Q: What does r2SCAN give for GaIr₂Y₆ in Immm, No. 71?
A: The imaginary part of the interband dielectric function at 0.5 eV is 56, the imaginary part of the interband dielectric function at 0.75 eV is 41, the imaginary part of the interband dielectric function at 1 eV is 35, the imaginary part of the interband dielectric function at 1.25 eV is 31, the imaginary part of the interband dielectric function at 1.5 eV is 25 and the imaginary part of the interband dielectric function at 2 eV is 19.

Q: What does r²SCAN+rVV10 give for PuYCs₂Se₄ in P2/m, No. 10?
A: The conduction-band effective mass along b is 3.6 m_e and the electron effective mass along a direction 2° from [101] is 49 m_e.